- gas-phase reaction Cu(hfac)(CNMe) → Cu(hfac) + CNMe, CNMe: methyl isocyanide, hfac: hexafluoroacetylacetonato: PBE0-D3(BJ) interatomic distance from copper to the carbon atom of the leaving ligand in the reactant 1.798 Å, Wiberg-Mayer bond order to the leaving group (total) 0.64, relaxed force constant of the dissociating bond 246 N/m, QTAIM charge of the leaving ligand in the reactant 0.05 e, electronic dissociation energy to unrelaxed fragments 218 kJ mol⁻¹
- gas-phase reaction CuCp → Cu + Cp: PBE0-D3(BJ) interatomic distance from copper to the carbon atom of the leaving ligand in the reactant 2.158 Å, Wiberg-Mayer bond order to the leaving group (total) 0.66, QTAIM charge of the leaving ligand in the reactant -0.54 e, electronic dissociation energy to unrelaxed fragments 238 kJ mol⁻¹